| formula | symmetry | theory | volume [Å³ per atom] |
|---|---|---|---|
| In4Ag7AuBi2Sb2 | Cm | r2SCAN | 23 |